Ba2BiAlS5 (Pnma) by r²SCAN+rVV10 -> electron effective mass 0.91 mₑ
RbAsF6 (R-3m) by r2SCAN meta-GGA -> electron effective mass 0.91 mₑ
monoclinic sodium mercury iridium oxide Na2Hg2IrO6 (C2/m) by r2SCAN meta-GGA -> electron effective mass 13.00 mₑ
triclinic indium titanium tin chloride InTiSn2Cl8 (P-1) by r²SCAN+U+rVV10 -> electron effective mass 2.70 mₑ
La2CoFeO6 (Fm-3m) by r²SCAN+U -> electron effective mass 1.40 mₑ
orthorhombic intermetallic Ba3MgSn2 (Ibam) by r2SCAN meta-GGA -> electron effective mass 0.36 mₑ
rhombohedral LiGeBr3 (R3c) by r²SCAN+rVV10 -> electron effective mass 0.98 mₑ
monoclinic potassium zinc gallium bromide KZnGaBr4 (P21/m) by r²SCAN+rVV10 -> electron effective mass 0.79 mₑ
orthorhombic cesium silver hafnium sulfide Cs2Ag2HfS4 (C222) by r²SCAN+rVV10 -> electron effective mass 0.52 mₑ
FrPb(CO3)F (P-6m2) by r2SCAN meta-GGA -> electron effective mass 0.57 mₑ
trigonal TlGeVBr6 (P312) by r²SCAN+U+rVV10 -> electron effective mass 3.10 mₑ
monoclinic C8H7NO3 (Pc) by r²SCAN+rVV10 -> electron effective mass 3.50 mₑ